First-principles data

crystal	space group	method	remark	result
Al2La	Fd-3m, #227	PBEsol + defect scattering theory	not checked against measurements; this defect holds the excess only below a site fraction of about 1e-09 at 400 °C	residual resistivity per at.% of excess La (dilute limit, with Al vacancy as the compensating defect) 78.3 μΩ cm
lanthanum disilicide	I41/amd, #141	PBEsol + defect scattering theory	not checked against measurements	residual resistivity per at.% of excess La (dilute limit, with Si vacancy as the compensating defect) 57.6 μΩ cm